Calculated properties

- Ge(111) with one H bonded to every outermost Ge atom, etch step (*Ge)GeBr3 + Br(g) → *Ge• + GeBr4(g) (Br• breaking the last Ge-Ge back bond; once the site has reacted with 2 HBr), 1.25 nm² slab cell: r2SCAN+rVV10 (remark: not checked against measurements; without the halogen atom's spin-orbit coupling) ΔE_ads before reaction (negative if bound) -0.40 eV, energy of the separated products relative to the separated reactants -1.49 eV
- bare (110) surface of GaAs, etch step NF3(g) → F (on 1 Ga) + NF2 (on 1 As) (NF3 breaking its N-F bond), A_cell = 1.35 nm²: r2SCAN+rVV10 (remark: not checked against measurements) ΔE_ads prior to reaction (< 0 when bound) -0.24 eV, product energy relative to the separated reactants -2.11 eV